r²SCAN+rVV10 gives single W atom on free-standing ML 1H-MoS2 with an in-plane S divacancy, both vacancies in the top face at adjacent sites (where it lands from above) a Bader charge of W of 0.53 e, a Hirshfeld moment on W of 0.07 Bohr magnetons, a net magnetic moment (spin) of 0 Bohr magnetons, a nearest-neighbor W–Mo distance of 2.36 Å and a nearest-neighbor W–S distance of 2.42 Å. DD-RSH-CAM gives a Li atom occupying a Hf lattice site in monoclinic hafnia [P2_1/c] (remark: a charge may not be stable) a (+/0) charge transition level above the VBM of 2.19 eV, a (+/0) charge transition level below the CBM of 4.60 eV, a (0/−) charge transition level above the VBM of 2.34 eV and a (0/−) charge transition level below the CBM of 4.44 eV. transition-state theory on r²SCAN+rVV10 predicts that the reaction Hf(NO3)4 → HfN4O12* (with its ring open) at a full inhibitor layer of acetic acid (bound by AcOH → C2H3O2* + ½ H2; 7.4 per nm²) on clean W(110) surface (1.48 nm² cell, gas at 10 Pa) (remark: not checked against measurements; a higher saddle may lie on the way; an unconfirmed saddle; its electronic state is in doubt; other bonds change too; the inhibitors move aside, over an unknown barrier; with estimated vibrations) has a log10(k_−1/s⁻¹) for the reverse step at 250 °C of -3.6 and a log10 of the reactive sticking coefficient at 250 °C of 0.0. ωB97M-V/SMD//B3LYP-D4 gives the third transition state in the aqueous cleavage of the B-O bond of B(OH)2-OSi(OH)3 (a cluster model of borosilicate glass) by acid hydrolysis with H3O⁺ (1 further explicit water, etchant at 1 mol/L, associative path; at this point: B-O breaks and H transfer) a B-O Wiberg bond order (bond to the leaving group) of 0.37, a net atomic charge of the boron centre from intrinsic atomic orbitals of 0.95 e and an IAO partial charge of the leaving oxygen atom of -0.77 e. r²SCAN gives an O atom (bonded to 2 In and 2 Zn; to 2 In and 1 Zn without the defect; 2.93 Å from the defect) at an O vacancy (charge +2; the missing O was bonded to 2 Ga and 1 Zn; nearest metals Ga at 2.1 Å, Zn at 2.2 Å, Ga at 2.6 Å, Zn at 3.0 Å and In at 3.2 Å) in amorphous InGaZnO4 (remark: not checked against measurements; a learned potential made the glass; without the cell's charged background, about 0.2 eV higher per unit of positive charge; with the core hole its sign may differ) an O 1s binding energy shift without final-state effects, relative to the O average in the defect-free film of 0.06 eV and a ΔEB(O 1s, initial state) with respect to the same site in the defect-free cell of 0.51 eV. HSE06 on r²SCAN geometries gives an O atom (bonded to 3 In; to 4 In without the defect; 2.99 Å from the defect) at interstitial H (charge -1; as a hydroxyl; nearest metals Ga at 2.4 Å, Ga at 2.6 Å, Zn at 2.6 Å, In at 2.7 Å and In at 2.8 Å) in amorphous In-Ga-Zn oxide (In:Ga:Zn = 5:1:3) (remark: such values missed their lab check; a learned potential made the glass; it may ionize in a larger cell; metals trap two of the electrons, and in HSE06 such forms are almost never as stable as charge +1; includes a lasting rearrangement of the glass) a ¹⁷O QCC (C_Q) of 6.42 MHz. r²SCAN predicts that an O atom (bonded to 1 In and 3 Zn; 3.27 Å from the defect) at an O vacancy (charge 0; the missing O was bonded to 1 In, 1 Ga and 2 Zn; nearest metals Zn at 1.6 Å, Ga at 1.8 Å, Zn at 1.8 Å, In at 2.9 Å and Zn at 3.4 Å) in amorphous multicomponent oxide with In, Ga and Zn cations in a mole ratio of 2:1:2 (remark: such values missed their lab check; a learned potential made the glass) has a ¹⁷O QCC (C_Q) of -1.84 MHz and an asymmetry parameter η of the electric field gradient tensor of 0.80. ωB97M-V//ωB97X-D3(BJ) predicts that the gas-phase dissociation Ni(CO) → Ni + CO (remark: not checked against measurements; unsure, as CCSD(T) disagrees; the double hybrid and the other functionals disagree) has a 0 K bond dissociation energy of 1.29 eV. ωB97X-D3(BJ) gives gaseous WH6 (name: tungsten hexahydride) a Hirshfeld charge of the tungsten atom of 0.44 e, a Hirshfeld q_min(H) of -0.10 e and a highest Hirshfeld charge on any H atom of -0.05 e. ωB97M-V//ωB97X-D3(BJ) predicts that gaseous SiH2FBr (name: bromofluorosilane) (remark: not checked against measurements) has an electron affinity (adiabatic) of 0.07 eV and an anion vertical detachment energy of 2.34 eV. r²SCAN gives the 12 O atoms (those within 4 Å of the defect) at an O vacancy (charge +2; the missing O was bonded to 1 In, 2 Ga and 1 Zn; nearest metals Ga at 2.1 Å, Ga at 2.2 Å, In at 2.7 Å, Ga at 3.0 Å and Zn at 3.1 Å) in amorphous multicomponent oxide with In, Ga and Zn cations in a mole ratio of 2:1:1 (remark: not checked against measurements; a learned potential made the glass; includes a lasting rearrangement of the glass; without the cell's charged background, about 0.2 eV higher per unit of positive charge) an average initial-state O 1s core-level binding energy shift relative to the same atoms in the defect-free structure of 0.07 eV. r²SCAN-D4//ωB97X-D3(BJ) gives the gas-phase dissociative electron attachment e⁻ + AsCl2(SH) → AsCl2⁻ + SH (remark: not checked against measurements; a ground state's spin is unsure) a thermodynamic threshold (T = 0 K) of 0.83 eV. DD-r²SCAN predicts that a P atom occupying an Al lattice site in corundum (aluminum oxide) (in its lowest form at each charge) (remark: not checked against measurements) has a minimum principal component of the elastic dipole tensor for q = 0 (positive = expansive) of 8.8 eV, an intermediate principal elastic dipole component, charge 0 (sign convention: positive = expansive) of 8.8 eV and a highest principal component of the elastic dipole tensor, P_max (charge state 0, positive for expansion of the host) of 20.3 eV. PBE0-D3(BJ) gives the gas-phase reaction Sn(tBu)(NMe2)3 + H2O → Sn(NMe2)3(OH) + isobutane a transition-state imaginary wavenumber (magnitude) of 1440 cm⁻¹, an O-H distance of the breaking bond at the TS of 1.221 Å, a Sn-C distance of the breaking bond at the TS of 2.604 Å, an interatomic distance between carbon and hydrogen in the transition state, for the bond that forms of 1.420 Å and an interatomic distance between tin and oxygen in the transition state, for the bond that forms of 2.215 Å. ωB97M-V//r²SCAN+rVV10 predicts that MeOH adsorbed on β-Si3N4(0001) with 6.0 F and 6.0 NH per nm² (coverage 0.67 per nm², intact) (remark: not checked against measurements) has an adsorption energy E_ads (negative = exothermic) of -0.52 eV. ωB97X-D3(BJ) predicts that gaseous RuH2F (name: fluorodihydridoruthenium) (remark: a species has a lower, rearranged form) has a Hirshfeld charge of the ruthenium atom of 0.45 e, a partial charge per H atom (Hirshfeld) of -0.09 e, a Hirshfeld charge of the fluorine atom of -0.28 e, a Hirshfeld Nα − Nβ for the Ru atom of 0.95, a Hirshfeld ρs per H atom of -0.01 and a Hirshfeld Nα − Nβ for the F atom of 0.06. rev-vdW-DF2 predicts that CHNH2* → CNH2* + H* on the N-terminated ε-TaN(10-11) surface has a length of the breaking C-H bond in the transition state of 1.54 Å, an absolute value of the transition-state imaginary frequency, frozen slab of 833 cm⁻¹, a transition-state net Bader charge of the adsorbate of -1.10 e and a zero-point vibrational energy correction to the forward reaction barrier of -0.15 eV. r²SCAN predicts that an extra H atom in amorphous Ta36Si14N50 (mean over cells, most stable site half filled in equilibrium with ideal H2 gas) (remark: not checked against measurements; a cell of the glass isn't fully settled; a learned potential made the glass) has a decadic logarithm of the 25 °C gas pressure in bars of -9.7, a decadic logarithm of the 100 °C gas pressure in bars of -6.4 and a decadic logarithm of the 400 °C gas pressure in bars of -0.3. RPBE//r²SCAN+rVV10 predicts that the etch step *TiF2 + *O + HF(g) + HF(g) → *TiF2-F + *O-H + HF(g) (HF splitting its H-F bond over TiF2 and O, with a second HF as the proton's relay) on fluorinated rutile TiO2(110), with 5.2 terminal F and 5.2 bridging F per nm² (at a site where one Ti atom starts bonded to O at 1.86, O at 1.90, O at 1.90, O at 2.02, F at 1.97, F at 1.97 Å, 1.15 nm² cell) (remark: not checked against measurements; sensitive to the slab's thickness; the surface is metastable, as it has a lower form) has a joint adsorption energy of both molecules prior to reaction, with negative values for bound states of -0.11 eV, an overall reaction energy, separated reactants to separated products of 1.08 eV and an energy of reaction from the isolated reactants to the adsorbed products, without desorption of 1.16 eV. scalar-relativistic LDA predicts that the isolated neutral B–Sr diatomic system (lowest electronic state found, head-on collision, by centre-of-mass energy) (remark: not checked against measurements) has a r_min(E = 1 eV) of 1.803 Å, a r_min(E = 3 eV) of 1.615 Å, a r_min(E = 10 eV) of 1.327 Å, a r_min(E = 30 eV) of 1.072 Å, a r_min(E = 100 eV) of 0.810 Å and a r_min(E = 300 eV) of 0.573 Å. HSE gives substitutional Ni in cubic diamond (carbon) (net spin 3 μB at charge -1 and 2 μB at charge -2) (remark: such values missed their lab check) an emission bandwidth at 0 K for electron capture by a center of charge -1 of 0.20 eV and a FWHM at 0 K of the luminescence from hole capture by a centre of charge -2 of 0.23 eV. detailed balance with unit sticking on rev-vdW-DF2 gives adsorbed SiH2Cl2 on the silicon-terminated (210) surface of TiSi (indexed with b < c < a) (remark: this method missed its lab check on binding energies) a log10 of the desorption rate constant in s⁻¹ at 200 °C of 1.3, a log10 of the desorption rate constant in s⁻¹ at 300 °C of 4.0 and a log10 of the desorption rate constant in s⁻¹ at 400 °C of 5.9. PBE0-D3(BJ)//ωB97X-D3(BJ) predicts that the gas-phase ion-pair formation e⁻ + ZrF(NMe2) → Zr(NMe2)⁺ (rearranged) + F⁻ + e⁻ (remark: not checked against measurements; a ground state's spin is unsure) has a thermodynamic threshold (T = 0 K) of 9.04 eV. HSE06 on r²SCAN geometries gives an O atom (bonded to 1 In and 2 Ga at 1.85 to 2.13 Å) in amorphous In-Ga-Zn oxide (In:Ga:Zn = 1:3:2) (defect-free, quenched sample 3) (remark: such values missed their lab check; a learned potential made the glass) a ¹⁷O QCC (C_Q) of 5.13 MHz.